Simulation summary

Compound	Theory	Shortest bond from adsorbate C to surface Al [Å]	C-H bond length within the adsorbate [Å]	C-C bond length within the adsorbate [Å]
C2H2 adsorbed on Al-terminated Ni2Al3(10-11)	rev-vdW-DF2	1.99	1.10	1.50